{"compound": "the reaction CHC(CF3)O* → CC(CF3)O* + H* on Ir(100)", "method": "r2SCAN+rVV10//rev-vdW-DF2", "remark": "the same calculation in rev-vdW-DF2 missed its lab check", "reaction barrier measured from the adsorbed reactant [eV]": 1.03}